First-principles data

Formula  Space group  Theory  Remark  B/G ratio  Longitudinal elastic wave velocity (vl) [km s⁻¹]  Transverse sound velocity [km s⁻¹]  Average elastic wave velocity vm [km s⁻¹]  Debye temperature (ΘD) [K]  κph,min [W/mK]
tetragonal Ca4Sb2N  I4/mmm  r²SCAN+rVV10  metallic, and in good metals electrons carry most of the heat  1.88  4.82  2.69  3.00  302  0.65
cubic Mn13Er10C18  I-43m  r2SCAN  metallic, and in good metals electrons carry most of the heat  1.47  5.84  3.48  3.86  495  1.3
Zr6PdAs2  P-62m  r2SCAN  metallic, and in good metals electrons carry most of the heat  1.97  5.43  2.99  3.33  365  0.86
orthorhombic TaCu3Se2S2  Cmm2  r2SCAN  -  1.56  3.64  2.14  2.37  253  0.57
ZnGa2GeN4  I-42m  r2SCAN  -  1.78  7.42  4.21  4.68  620  1.7
monoclinic Ga2AuLa8  C2/m  r2SCAN  metallic, and in good metals electrons carry most of the heat  2.89  2.82  1.37  1.54  146  0.31
orthorhombic SnAgYS4  Imma  r2SCAN  -  2.94  4.56  2.21  2.48  256  0.60
tetragonal Zn5Ni4Co  P4/mmm  r2SCAN  metallic, and in good metals electrons carry most of the heat  2.36  5.39  2.80  3.13  411  1.2
hexagonal Mn7P4  P-6m2  r2SCAN  metallic, and in good metals electrons carry most of the heat  1.54  6.13  3.61  4.00  513  1.4
Ba2Zn2In  Immm  r2SCAN  metallic, and in good metals electrons carry most of the heat  1.87  2.90  1.62  1.81  170  0.34
monoclinic ThTe3  P21/m  r²SCAN+rVV10  -  1.82  2.55  1.44  1.60  144  0.28
orthorhombic PdIr2Mg3Y2La  Amm2  r2SCAN  metallic, and in good metals electrons carry most of the heat  2.69  4.12  2.05  2.31  247  0.59
tetragonal SnHgRb2Te4  I-42m  r²SCAN+rVV10  -  1.71  2.48  1.42  1.58  143  0.27
SrCaAu2In4  Amm2  r2SCAN  metallic, and in good metals electrons carry most of the heat  1.85  3.49  1.95  2.18  223  0.49
trigonal Na2UP2O8  P-3  r²SCAN+U  -  2.53  4.38  2.23  2.50  303  0.81
cubic PdKF3  Pm-3m  r2SCAN  -  2.86  5.06  2.47  2.77  331  0.89
Gd3Pd2  P21/c  r2SCAN  metallic, and in good metals electrons carry most of the heat  3.93  3.23  1.41  1.59  163  0.40
hexagonal Rh2Mg3Sr  P6/mmm  r2SCAN  metallic, and in good metals electrons carry most of the heat  2.14  4.67  2.51  2.80  303  0.71
tetragonal ScAsTe  P4/nmm  r2SCAN  metallic, and in good metals electrons carry most of the heat  1.85  4.44  2.49  2.77  293  0.66
trigonal Al2Pd2ZrMg  P-3m1  r2SCAN  metallic, and in good metals electrons carry most of the heat  2.48  5.41  2.77  3.10  360  0.93
orthorhombic GaIrSr3  Pmmn  r2SCAN  metallic, and in good metals electrons carry most of the heat  2.20  2.70  1.44  1.60  151  0.31
Rh2Pt  Pnma  r2SCAN  metallic, and in good metals electrons carry most of the heat  2.07  5.44  2.95  3.29  404  1.1
rhombohedral MnGeS3O12  R3c  r²SCAN+U  -  2.06  5.90  3.20  3.57  454  1.2
trigonal Rh2SrO6  P-31m  r2SCAN  -  2.52  5.48  2.79  3.13  389  1.1
monoclinic GaZn5Cu4  C2/m  r2SCAN  metallic, and in good metals electrons carry most of the heat  2.96  4.53  2.18  2.46  305  0.86
hexagonal GaNi3B  P63/mmc  r2SCAN  metallic, and in good metals electrons carry most of the heat  2.91  6.00  2.91  3.27  447  1.4
Sc2MgAg  P4/mmm  r2SCAN  metallic, and in good metals electrons carry most of the heat  1.89  5.06  2.81  3.13  336  0.77
monoclinic Ag2PdN4O8  P21/c  r2SCAN  -  3.60  2.79  1.26  1.42  178  0.53
hexagonal CrZrGe  P-62m  r2SCAN  metallic, and in good metals electrons carry most of the heat  1.42  5.87  3.54  3.91  454  1.1
trigonal ordered Hf0.5Ti1.5N  P-3m1  r2SCAN  metallic, and in good metals electrons carry most of the heat  2.06  6.33  3.44  3.83  483  1.3
Ca3Al2As4  Pnnm  r2SCAN  -  1.50  5.15  3.06  3.39  349  0.75
orthorhombic Co2CaSbN  Cmcm  r2SCAN  metallic, and in good metals electrons carry most of the heat  1.92  4.94  2.74  3.05  364  0.93